Computed values

HAlSO, 2D sheet | PBEsol (remark: doubtful: the cell and its end members may not have kept one structure) | mixing energy relative to isostructural HAlO₂ and HAlS₂ sheets -6.064 meV atom⁻¹